Computed values

Task: estimate the PBEsol on rescaled r2SCAN geometries result for aluminum in Fm-3m (remark: not checked against measurements).
Answer: area-normalized bulk ballistic conductance G_bal/A along [10-1] at room temperature 1.46 ×10¹⁵ S/m²

Task: estimate the B2GP-PLYP-D3(BJ)//ωB97X-D3(BJ) result for the gas-phase dissociative electron attachment e⁻ + Ti(NEtMe) → Ti + NEtMe⁻ (remark: not checked against measurements; a ground state's spin is unsure).
Answer: minimum energy thermochemically required for the reaction at 0 K 2.15 eV

Task: estimate the DD-PBE0 on HSE06 geometries result for a silicon interstitial in low quartz (silica) (charge +3, spin 1/2, about C1 symmetry, nucleus: O with 2 Si at 1.60 to 1.64 Å, 3.02 Å from the atom with the most spin) (remark: this charge is never the stable one).
Answer: ¹⁷O A_iso -28.3 MHz, anisotropic part b of the ¹⁷O hyperfine interaction (A∥ = a_iso + 2b) -3.96 MHz, e²qQ/h for ¹⁷O -5.14 MHz and N↑ − N↓ in the atom's Voronoi cell 0.036 electrons

Task: estimate the r2SCAN+rVV10 result for tellurium-doped Hf0.5Zr0.5O2 in the polar Pca2_1 phase, Te on 6.25% of cation sites (zero pressure, one Hf15Zr15Te2O64 SQS) (remark: not checked against measurements).
Answer: Hill-averaged bulk modulus 211 GPa and polycrystalline shear modulus in the Hill approximation 110 GPa

Q: What does r2SCAN+rVV10 give for the (111) facet of monoclinic HfO2 (space group P21/c) (bare, lowest termination found) (remark: not checked against measurements)?
A: The surface energy is 1.73 J/m².

Q: What does rev-vdW-DF2 give for Al(CH3)3Cl* → Al(CH3)2Cl* + CH3* on Mo(111) (remark: this method missed its lab check)?
A: The E_TS − E_IS, with the adsorbed reactant as initial state is 0.04 eV.

Q: What does PBEsol (partly with r2SCAN force constants) + T-matrix and Boltzmann transport give for interstitial H in beta-Si3N4 in P63/m (charge +1, no free-carrier scattering, 1e20 defects/cm³, averaged over directions) (remark: the same calculation in r2SCAN missed its lab check on dopants that give free carriers; the defect's scattering is probably a little low; this method makes the pure crystal's conductivity far too high)?
A: The κ_L (300 K, massless defect, IFC perturbation only) is 141 W m-1 K-1.

Q: What does optB88-vdW//r2SCAN+rVV10 give for bis(cyclopentadienyl)dimethylhafnium adsorbed on a full inhibitor layer of pyridine (bound by pyridine → pyridine*; 2.5 per nm²), less one molecule per cell, on bare Ru(0001) slab (cell footprint 1.57 nm²) (remark: not checked against measurements)?
A: The non-dissociative adsorption energy (negative if bound) is -1.29 eV.

Task: estimate the DFT-r2SCAN result for an H atom (of a hydroxyl; nearest O at 1.001 and 1.74 Å; its O has Ga at 1.88 Å (which has 4 O), In at 2.24 Å (6 O), Zn at 2.25 Å (5 O)) at interstitial H (charge +1; as a hydroxyl; nearest metals Ga at 2.3 Å, Ga at 2.7 Å, Zn at 2.7 Å, In at 2.8 Å and Zn at 3.0 Å) in InGaZnO4 (amorphous, quench rate = 270 K/ps) (remark: such values missed their lab check, which had only other elements; a learned potential made the glass).
Answer: C_Q(²H) 0.195 MHz and asymmetry parameter η of the electric field gradient tensor 0.10

Task: estimate the rev-vdW-DF2//r2SCAN+rVV10 result for the reaction SiH4(g) + H* → SiH3* + H2(g) (exchange with a surface group; the molecule's Si atom gives one of its own H atoms to the leaving group, and takes the surface's) at a surface Si atom on H-covered Si(001)-2×1, strained by −1.5% in its plane (cell cross-section 2.29 nm² parallel to the surface) (remark: not checked against measurements).
Answer: adsorption energy before reaction (negative if bound) -0.19 eV, reaction energy from separated reactants to separated products -0.21 eV, reaction energy excluding product desorption (separated reactants to adsorbed products) -0.24 eV and desorption energy of the gaseous product 0.03 eV

Task: estimate the transition-state theory on r2SCAN+rVV10 result for the reaction [C2H5O]* + Mo(cht)(CO)3 → [C2H5O]Mo(cht)(CO)2* + CO (Mo(cht)(CO)3 = tricarbonyl(cycloheptatriene)molybdenum) at a full inhibitor layer of ethanol (bound by EtOH + OH* → C2H5O* + H2O; 5.4 per nm²), less one molecule per cell, on amorphous Al2O3 with 7.2 OH per nm² (1.11 nm² cell, gas at 10 Pa) (remark: not checked against measurements; a spectator ligand has slipped on or left its metal; from a constrained structure, not a true saddle; one patch of a glass that a learned potential made; the slab has a lower form; with estimated vibrations).
Answer: log10 of the site-normalised net rate (s⁻¹) at 150 °C, parallel reactions not considered -8.3, log10 of the site-normalised net rate (s⁻¹) at 250 °C, parallel reactions not considered -7.1 and log10 of the site-normalised net rate (s⁻¹) at 350 °C, parallel reactions not considered -6.3

Task: estimate the rev-vdW-DF2//r2SCAN+rVV10 result for the reaction O-[C5H13O2Si]* + Hf(NMe2)4 → O-Hf(NMe2)3* + [C5H13O2Si]NMe2 (Hf(NMe2)4 = tetrakis(dimethylamido)hafnium) at a full inhibitor layer of trimethoxy(propyl)silane (bound by Si(nPr)(OMe)3 + H* → SiC5H13O2* + CH4O; 2.0 per nm²) on amorphous TiO2 with 4.1 OH per 100 Å² of surface (cell footprint 1.46 nm²) (remark: not checked against measurements; from a constrained structure, not a true saddle; one patch of a glass that a learned potential made).
Answer: transition-state energy referenced to the reactants at infinite separation 0.22 eV and E_a from the adsorbed state 1.02 eV

Q: What does DFT-PBEsol give for hydrogen at an interstitial site in germanium-I (net charge -1 e) (remark: from a small supercell, whose images affect the defect strongly; the host's gap nearly or wholly closes in this functional; sensitive to a small gap between the defect's levels)?
A: The on-site force constant of H along the softest direction is 1.6 eV/Å², the H self-force constant in the principal direction of intermediate stiffness is 1.6 eV/Å² and the on-site force constant of H along the stiffest direction is 6.3 eV/Å².

Q: What does PBEsol on r2SCAN geometries give for Si in solid solution in titanium carbide in Fm-3m (Δμ_i ≤ 0 and vacancy E_f ≥ 0 as the only bounds on the rich limits, no limits from other compounds) (remark: the same calculation in r2SCAN missed its lab check; this route is in doubt)?
A: The Ti-rich equilibrium activation enthalpy of diffusion via V_Ti, with its most stable site as the zero of energy is 9.24 eV and the Q (V_Ti mechanism, equilibrium, C-rich, from the most stable site) is 8.09 eV.

Task: estimate the rev-vdW-DF2//r2SCAN+rVV10 result for the reaction OH(surface) + 1/2 F2(g) → F(surface) + 1/2 O2(g) + 1/2 H2(g) on Si0.5Ge0.5(100), with OH on each dimer's Si and H on its Ge, on alternate sides of the row, after replacing 0.8 OH per nm² by F (simulation cell with a 1.23 nm² cross-section parallel to the surface) (remark: r2SCAN+rVV10 missed its lab check on metals; one random arrangement of the alloy).
Answer: average reaction energy from zero to this coverage -0.66 eV

Task: estimate the vdW-DF2 result for Zr(NMe2)4 adsorbed on bare RuAl(110) (coverage 1.00 per nm², intact).
Answer: shortest bond from adsorbate N to surface Ru 2.34 Å